DFT results

| compound | case | functional | remark | result |
|---|---|---|---|---|
| gaseous Hf(NMe2)2(OEt)⁺ | singlet, cation of: bis(dimethylamido)(ethoxo)hafnium | ωB97X-D3(BJ) | - | zero-point energy 6.421 eV |
| gaseous RuCl⁺ | quintet, cation of: ruthenium monochloride | ωB97X-D3(BJ) | - | zero-point energy 0.029 eV; harmonic wavenumber 466 cm-1 |
| gaseous AlCl2(NCO)⁺ | doublet, cation of: dichloro(isocyanato)aluminium | ωB97X-D3(BJ) | - | zero-point energy 0.422 eV; lowest harmonic wavenumber 26 cm-1; highest harmonic wavenumber 2006 cm-1 |
| gaseous BF2I | name: difluoroiodoborane | ωB97X-D3(BJ) | - | zero-point energy 0.270 eV |
| gaseous BCl2Br | name: bromodichloroborane | ωB97X-D3(BJ) | - | zero-point energy 0.198 eV |
| gaseous CFClBrI⁻ | doublet, anion of: bromochlorofluoroiodomethane | ωB97X-D3(BJ) | - | zero-point energy 0.217 eV; lowest harmonic wavenumber 54 cm-1; highest harmonic wavenumber 1052 cm-1 |
| gaseous HfCp(OH)2 | name: (cyclopentadienyl)dihydroxohafnium | ωB97X-D3(BJ) | - | zero-point energy 2.974 eV |
| gaseous C6H5I | name: iodobenzene | ωB97X-D3(BJ) | - | zero-point energy 2.477 eV |
| gaseous Mn(MeCp)(CO)⁺ | sextet, cation of: carbonyl(methylcyclopentadienyl)manganese | ωB97X-D3(BJ) | - | zero-point energy 3.262 eV |
| gaseous VOF3 | name: trifluorooxovanadium | ωB97X-D3(BJ) | - | zero-point energy 0.305 eV; lowest harmonic wavenumber 207 cm-1; highest harmonic wavenumber 1200 cm-1 |
| gaseous Ru(C6H6)⁺ | doublet, cation of: (benzene)ruthenium | ωB97X-D3(BJ) | - | zero-point energy 2.840 eV |
| gaseous LaCp⁻ | doublet, anion of: (cyclopentadienyl)lanthanum | ωB97X-D3(BJ) | - | zero-point energy 2.237 eV |
| gaseous ZnMe(StBu)⁺ | doublet, cation of: (tert-butanethiolato)(methyl)zinc | ωB97X-D3(BJ) | - | zero-point energy 4.332 eV |
| gaseous IrF(NH2) | name: amidofluoroiridium | ωB97X-D3(BJ) | a ground state's spin is unsure | zero-point energy 0.742 eV; lowest harmonic wavenumber 123 cm-1; highest harmonic wavenumber 3608 cm-1 |
| gaseous Sn(SiH3)⁺ | singlet, cation of: (silyl)tin | ωB97X-D3(BJ) | - | zero-point energy 0.647 eV; lowest harmonic wavenumber 297 cm-1; highest harmonic wavenumber 2280 cm-1 |
| gaseous SnMeBr⁺ | doublet, cation of: bromo(methyl)tin | ωB97X-D3(BJ) | - | zero-point energy 0.977 eV; lowest harmonic wavenumber 51 cm-1; highest harmonic wavenumber 3233 cm-1 |
| gaseous AlCl2Br | name: bromodichloroaluminium | ωB97X-D3(BJ) | - | zero-point energy 0.124 eV |
| gaseous HfF4(AsH3)⁻ | doublet, anion of: (arsine)tetrafluorohafnium | ωB97X-D3(BJ) | - | zero-point energy 0.784 eV |
| gaseous RhCp(cod) | name: (1,5-cyclooctadiene)(cyclopentadienyl)rhodium | ωB97X-D3(BJ) | - | zero-point energy 7.351 eV |
| gaseous Pt(O2CH) | name: (formato)platinum | ωB97X-D3(BJ) | - | zero-point energy 0.630 eV; lowest harmonic wavenumber 175 cm-1; highest harmonic wavenumber 3107 cm-1 |
| gaseous CoF(OH)⁺ | quintet, cation of: fluoro(hydroxo)cobalt | ωB97X-D3(BJ) | - | zero-point energy 0.395 eV; lowest harmonic wavenumber 76 cm-1; highest harmonic wavenumber 3795 cm-1 |
| gaseous Ir(MeCp)(cod)⁺ | doublet, cation of: (1,5-cyclooctadiene)(methylcyclopentadienyl)iridium | ωB97X-D3(BJ) | - | zero-point energy 8.139 eV |
| gaseous GaMe(NMe2)2 | name: bis(dimethylamido)(methyl)gallium | ωB97X-D3(BJ) | - | zero-point energy 5.470 eV |
| gaseous SiMe2(NC4H8)⁻ | singlet, anion of: dimethyl(pyrrolidino)silicon | ωB97X-D3(BJ) | - | zero-point energy 5.211 eV |